Calculated properties

When a gain peak (mostly the bend of CH bonded to two C and N) in the infrared difference spectrum (after less before, reacting groups only, field normal to the surface, 20 cm-1 line width) of the step SiH3(NiPr2) → SiH3* + NiPr2* on uncovered (0001) face of ruthenium (simulation cell of 1.0 nm²) is calculated with r2SCAN+rVV10 (remark: such values missed their lab check in r2SCAN+rVV10; the product may have lower forms), the ω_harm is 1338 cm^-1.

We ran PBEsol on the band of the rock of CH3 bonded to N (mixed with the bend of OH bonded to Si; the higher in wavenumber of 2 such; one mode per cell) at the reacting site after the step O-HfCl3* + MeNH2 → O-HfCl2(NHMe)* + HCl (earlier: HfCl4 binds at O-H and loses Cl as HCl) on α-cristobalite SiO2(101) with 4.9 single silanols per nm² (1.6 nm² cell) (remark: such values missed their lab check in r2SCAN+rVV10; another conformer than in r2SCAN+rVV10; the product may have lower forms) and found that its ω_harm is 1088 cm^-1.